DFT results

With r2SCAN meta-GGA, we obtain for P substituting for Si at the (110) stacking fault in tungsten disilicide (I4/mmm) (R = 1/4[11̄1]) (remark: not checked against measurements) an E_seg at the site nearest the fault plane, negative for binding of 0.220 eV and a ΔE_seg (most favorable site near the fault, negative = segregation favored) of 0.043 eV.
With HISS, we obtain for near-interface oxygen vacancy in a-SiO₂/a-InGaZnO₄, structural model 2 (at a depth of 1.3 Å in amorphous InGaZnO₄ from interface 2) (remark: one site in one model; shallow levels aren't counted; a lower structure may be missing) a q(E_F = E_VBM), a-InGaZnO₄ of 2 e and an equilibrium defect charge in the n-type limit, E_F = E_C of amorphous InGaZnO₄ of 0.00 e.